Simulation summary

Formula & Space group & Case & Functional & Remark & Result & experiment \\
\hline
zircon-type BiVO$_4$ & - & (001) plane strained biaxially by +0.75% & r2SCAN & - & elastic strain energy 0.949 meV per atom; average in-plane stress (tensile positive) 1.390 GPa & - \\
RbAg5 & P6/mmm & - & HSE06 & - & computed E$_g$ 0.00 eV & - \\
BaCaScNbO$_6$ & F$\bar{4}$3m, #216 & - & MACE-MPA-0 (machine-learned potential) & doubtful: the cell and its end members may not have kept one structure & ΔH$_{mix}$ relative to Ba$_2$ScNbO$_6$ (Fm$\bar{3}$m) and Ca$_2$ScNbO$_6$ (Fm$\bar{3}$m) 9.948 meV per atom & - \\
WTa & Fd$\bar{3}$m, #227 & fixed WMo cell & r2SCAN+SOC & doubtful & mean Fermi velocity ⟨v$_F$⟩ 6.949 10⁵ m/s & - \\
V$_4$NiPd & P2/m, #10 & - & PBEsol & - & density of states within about 0.4 eV of the Fermi energy 1.037 states/eV per atom & - \\
CuAu-ordered CuInS$_2$ & P$\bar{4}$m2, #115 & biaxially strained by +3% in the (100) plane, cell otherwise fixed & TPSSh & - & computed direct band gap 0.589 eV; elastic strain energy 15.36 meV per atom; average in-plane stress (tensile positive) 4.195 GPa & unstrained CuInS2 (I-42d): band gap 1.57 eV \\
Sr$_2$Ca$_2$AsS$_2$Cl & Imm2, #44 & - & PBEsol & - & harmonic mean of the directional hole effective masses 0.411 m_e; G$_H$ 31.23 GPa; Young's modulus (Voigt–Reuss–Hill average) 76.78 GPa; isotropic Poisson ratio (VRH) 0.229; longitudinal acoustic velocity (polycrystalline average) 5.069 km/s & - \\
In$_2$ScAlO$_6$ & R$\bar{3}$, #148 & - & PBEsol & - & V/N 11.2 A^3/atom & - \\
CdZnSe2 & P-4m2 & -2% biaxial strain in the (001) plane & r2SCAN & - & lattice strain perpendicular to the (001) planes 2.511 % & - \\
Sr$_2$TaNO$_3$ & Cmcm, #63 & - & HSE06 & - & computed direct band gap 1.970 eV & - \\
LaAl$_2$Si$_2$ & P$\bar{3}$m1, #164 & - & HSE06 & - & lowest optical phonon frequency at Γ (imaginary shown as negative) 136.5 cm^-1 & - \\
La3P2Se & Immm & - & MACE-MPA-0 (machine-learned potential) & - & formation energy per atom -1.80 eV atom⁻¹ & - \\
Sr$_2$MgCdAl$_8$ & Immm, #71 & - & r2SCAN & - & formation energy per atom -0.12 eV atom⁻¹ & - \\
In$_5$P$_4$Sb & I$\bar{4}$m2, #119 & (001) plane strained biaxially by -3% & HSE12 & - & computed E$_g$ 0.92 eV & - \\
V$_2$NSb & P6$_3$/mmc, #194 & fixed V$_2$NAs cell & r2SCAN & - & avg. NN distance r$_{NN}$ 2.148 angstrom; mean bond length between the Sb site and its 6 nearest neighbours 2.635 angstrom & - \\
Li$_2$ZnBr$_2$Cl$_2$ & Cmm2, #35 & - & LDA & - & formation energy per atom -1.59 eV atom⁻¹ & - \\
TiRu$_2$PtAl$_2$ & Cmmm, #65 & - & r2SCAN+rVV10 & - & V/N 13.8 A^3/atom & - \\
PtPdZn & I4mm, #107 & - & SCAN & - & V/N 14.1 A^3/atom & - \\
Au$_3$SeF$_2$ & Immm, #71 & - & PBEsol & - & formation energy per atom -0.28 eV atom⁻¹ & - \\
Mg$_4$VPAs$_6$ & Cm, #8 & - & MS-PBEl & - & formation energy per atom -0.24 eV atom⁻¹ & - \\
Hg$_2$Zn$_3$Se$_4$Te & R3m, #160 & under 8 GPa & Stillinger-Weber (force field) & - & V/N 23.5 A^3/atom & - \\
Pt$_2$Ag$_3$Au$_3$ & Fmmm, #69 & - & PET-OMAD-S (machine-learned potential) & - & V/N 16.2 A^3/atom & - \\
CuGaAl & F-43m & - & LDA & - & formation energy per atom -0.18 eV atom⁻¹ & - \\
TaWTi & Amm2 & - & SevenNet-0 (machine-learned potential) & - & lowest optical phonon frequency at Γ (imaginary shown as negative) 57.39 cm^-1 & - \\